Calculated properties

Q: What does r2SCAN+rVV10 give for wurtzite AlN with Ca on 18.8% of the cation sites and compensating vacancies on 6.25% of the N sites (stress-free, one quasi-random Al39Ca9N45 cell)?
A: The longitudinal sound speed along c at open circuit is 8.67 km/s.

Q: What does r2SCAN+rVV10 give for Y-substituted wurtzite Al0.75Sc0.25N (8.33% cation-site substitution) ((0001) film, 0% biaxial strain, one Al32Sc12Y4N48 SQS) (remark: not checked against measurements)?
A: The longitudinal sound speed along c at open circuit is 8.72 km/s.

Q: What does DFT (LDA) give for wurtzite AlN with Sc on 41.7% of the cation sites ((0001) film at +2% biaxial strain, one quasi-random Al28Sc20N48 cell) (remark: not checked against measurements)?
A: The longitudinal sound speed along c at open circuit is 7.83 km/s.

Q: What does DFT (LDA) give for La-substituted wurtzite Al0.75Sc0.25N (16.7% cation-site substitution) ((0001) film, 0% biaxial strain, one Al28Sc12La8N48 SQS) (remark: not checked against measurements)?
A: The longitudinal sound speed along c at open circuit is 7.42 km/s.

Task: estimate the DFT (r2SCAN) result for (Ca, Zr)-codoped w-AlN with Ca on 8.33% and Zr on 8.33% of cation sites ((0001) film, +1% biaxial strain, one Al40Ca4Zr4N48 SQS) (remark: not checked against measurements).
Answer: longitudinal sound speed along c at open circuit 9.36 km/s

Task: estimate the r2SCAN+rVV10 result for In-substituted wurtzite AlN (25% cation-site substitution) (fully relaxed Al36In12N48 supercell, one special quasi-random structure).
Answer: longitudinal sound speed along c at open circuit 8.98 km/s

Task: estimate the r2SCAN+rVV10 result for wurtzite Ga0.75Sc0.25N with B on 2.08% of the cation sites (stress-free, one quasi-random Ga35Sc12BN48 cell) (remark: not checked against measurements).
Answer: longitudinal sound speed along c at open circuit 7.36 km/s

Q: What does DFT (LDA) give for wurtzite AlN with O on 6.25% of the anion sites and compensating vacancies on 2.08% of the cation sites ((0001) film at -1% biaxial strain, Al47N45O3 cell) (remark: not checked against measurements)?
A: The longitudinal sound speed along c at open circuit is 10.99 km/s.